Calculated properties

compound, case, theory, remark, result
"Si(100)-(2×1), with one H on each dimer atom, then modified (added HCl: 2.5 per nm²)", "recoil ejection of SiHCl2 from the surface, kick along the outward normal to the group SiHCl2 as a whole, which has 1 Si-Si bond to the surface and whose Si lies 1.08 Å below the highest atom, 1.18 nm² cell at 0 K", HSE06 on r²SCAN geometries, the same calculation in r2SCAN missed its lab check on differences between elements' cohesive energies, neutral SiHCl2 removal energy at frozen geometry 2.87 eV
structurally rearranged model of a-Si3N4 with F and NH species, "recoil ejection of N from the surface, N atom 1.35 Å below the topmost atom, with 3 N-Si bonds to the surface, recoil along the outward surface normal, 1.16 nm² cell, 0 K", RPBE on r²SCAN geometries, not checked against measurements; a learned potential made the glass, energy to remove a neutral N atom to infinity without relaxation 9.01 eV
"hydroxylated monoclinic HfO2(001), with 7.6 bridging OH per nm²", "recoil ejection of OH from the surface, whole OH group kicked along the outward surface normal, 2 O–Hf bonds to the surface, group's O atom 0.51 Å below the topmost atom, 1.06 nm² cell, 0 K", HSE06 on r²SCAN geometries, not checked against measurements, neutral OH removal energy at frozen geometry 5.96 eV
rearranged form of amorphous SiO2 with OH, "recoil ejection of O from the surface, O atom 1.59 Å below the topmost atom, with 2 O-Si bonds to the surface, recoil along the outward surface normal, 1.45 nm² cell, 0 K", PBEsol on r²SCAN geometries, not checked against measurements; a learned potential made the glass, energy to remove a neutral O atom to infinity without relaxation 9.51 eV